First-principles data

crystal & symmetry & system & functional & remark & result \\
\hline
O at the Ir(111)/TiN(111) coincidence interface with N-terminated TiN & - & one solute atom per 1.02 nm², with TiN strained 0.8% and 0.8% to fit a 16:13 surface-cell match at 13.9° rotation & r²SCAN & not checked against measurements; an idealized interface, with no sites tried inside the TiN & free-surface segregation energy from a substitutional site in bulk Ir (negative if bound) (solute on the Ir fracture surface) -4.57 eV \\
InGaZnO$_4$ & P2/m, monoclinic & vacancy–aluminum complex (V$_{\mathrm{O}}$–Al$_{\mathrm{Ga}}$), cation-ordered model, O sublattice site surrounded by 1 Ga + 3 In at 2.15 Å on average, spin moment 1 μB at charge +1 and 0 μB at charge 0, higher-energy local minimum at charge 0 & HISS & one charge is never the lowest (negative U); the pair isn't bound at some charges; such values missed their lab check & relaxation energy (charge +1, from the geometry of charge 0) 1.15 eV; Huang Rhys factor (charge +1, from the geometry of charge 0) 48; effective phonon energy (charge +1, along the +1/0 configuration coordinate) 20 meV; relaxation energy (charge 0, from the geometry of charge +1) 0.87 eV; Huang Rhys factor (charge 0, from the geometry of charge +1) 33; effective phonon energy (charge 0, along the +1/0 configuration coordinate) 21 meV \\
In-Ga-O in the amorphous phase (In:Ga at. ratio 1:1) & - & Ga atom (neighbours O at 1.84, 2.00, 2.00 and 2.05 Å; H at 1.64 Å; nearest metal In at 3.29 Å; 1.64 Å from the defect) at an O vacancy holding one H (charge -1; as H on metal; the missing O was bonded to 1 In and 2 Ga; nearest metals In at 1.5 Å, Ga at 1.7 Å, Ga at 2.7 Å, Ga at 3.5 Å and In at 3.7 Å) & HSE06 ΔSCF on r2SCAN geometries & not checked against measurements; a learned potential made the glass; metals trap two of the electrons, and in HSE06 such forms are almost never as stable as charge +1; without the cell's charged background, about 0.2 eV higher per unit of positive charge & core-level Ga 2p binding-energy shift (relative to its element's mean in the defect-free film) 0.11 eV \\
non-crystalline In–Ga–Zn oxide with [In]:[Ga]:[Zn] = 2:1:1 & - & Zn atom (bonded to 5 O; 3.67 Å from the defect) at interstitial H (charge -1; as H on metal; nearest metals In at 1.8 Å, In at 1.9 Å, Ga at 2.8 Å, In at 3.4 Å and Ga at 3.5 Å) & LAK on r2SCAN geometries & such values missed their lab check; a learned potential made the glass; usually not the lowest form at this charge & quadrupole coupling C_Q of ⁶⁷Zn -38.9 MHz \\
non-crystalline In–Ga–Zn oxide with [In]:[Ga]:[Zn] = 5:1:3 & - & In atom (with a share of the trapped electrons; neighbours O at 2.13, 2.23, 2.29, 2.31 and 2.50 Å; nearest metal In at 2.98 Å; 1.99 Å from the defect) at an O vacancy (charge 0; the missing O was bonded to 2 In, 1 Ga and 1 Zn; nearest metals In at 1.6 Å, In at 2.0 Å, Zn at 2.5 Å, Ga at 2.8 Å and Zn at 3.6 Å) & LAK on r2SCAN geometries & such values missed their lab check, which had only other elements; a learned potential made the glass & quadrupole coupling C_Q of ¹¹⁵In 165 MHz; field-gradient asymmetry η 0.38 \\
the gas-phase reaction [Cu(NEt2)]2 → 2 Cu(NEt2) & - & - & a collision-limit estimate on ωB97M(2)//PBE0-D3(BJ) & not checked against measurements & log10 of an upper bound on the high-pressure rate constant in s⁻¹ (200 °C) -10.3; log10 of an upper bound on the high-pressure rate constant in s⁻¹ (300 °C) -5.1; log10 of an upper bound on the high-pressure rate constant in s⁻¹ (400 °C) -1.4 \\
bare monoclinic ZrO2(-111) & - & ordered monolayer of the thiol C11H24S (R-SH → RS* + H*, R = undecyl, H* on a surface anion) & optB88-vdW on rev-vdW-DF2 geometries & this kind of calculation missed its lab check; at one density or more, protons moved, so the layer isn't quite the equation's product & packing density with the lowest energy per molecule (out of 2.25 and 4.51) 2.25 molecules/nm² \\
(O$_2$)_i in a-Ga$_2$O$_3$ & - & site beside a cavity, triplet O$_2$ when q = 0, no metal–O bond at either end & HSE06 (relaxed in HSE06) & a learned potential made the glass; not checked against measurements, and a related check on crystals missed; one site in one model & transition level below conduction band (0/-2) 0.98 eV; transition level below conduction band (0/-1) 0.94 eV; transition level below conduction band (-1/-2) 1.02 eV \\
adsorbed OSiO on Si-terminated Mo$_3$Si(110) & - & - & rev-vdW-DF2 & - & net Bader charge on the adsorbate -1.64 e; work function change on adsorption (one adsorbate per 1.35 nm²) 0.31 eV; highest harmonic wavenumber of the adsorbate 809 cm-1 \\
OH-terminated amorphous TiO$_2$ (4.1 OH nm⁻²) & - & reaction O-H* + Ru(EtCp)2 → O-Ru(EtCp)* + EtCpH (Ru(EtCp)2 = bis(ethylcyclopentadienyl)ruthenium) at a full inhibitor layer of 3-hexyne (bound by hexyne + H* → C6H11*; 2.7 per nm²), less one molecule per cell,, surface cell area 1.46 nm² & optB88-vdW//r2SCAN+rVV10 & not checked against measurements; one patch of a glass that a learned potential made & reaction energy (from the separated reactants to the adsorbed products) -0.47 eV \\
NH$_2$/H-terminated Si(100)-(2×1) (one of each per dimer, all NH$_2$ on the same side of the dimer row) & - & band of the rock of NH2 bonded to Si (4 modes per cell) at the reacting site before the step N-H* + MoO2Cl2 → N-MoO2Cl* + HCl, 1.2 nm² surface cell & rev-vdW-DF2 & - & harmonic wavenumber (intensity-weighted mean) 844 cm-1 \\
an O dangling bond (backed by two Hf) near the interface of amorphous HfO2 on monolayer WS2 & - & 1.1 Å into the amorphous HfO2 from interface 2, total charge 0, reaction: O-H + H′2 → O-H′ + HH′ & HSE06+D3(BJ) + transition-state theory with a kT/h prefactor & one path at one site in one model; not checked against measurements & log10 of the zero-point-corrected forward rate per second (at 125 °C) -22.0; log10 of the zero-point-corrected forward rate per second (at 400 °C) -7.5; log10 of the zero-point-corrected reverse rate per second (at 125 °C) -22.0; log10 of the zero-point-corrected reverse rate per second (at 400 °C) -7.5 \\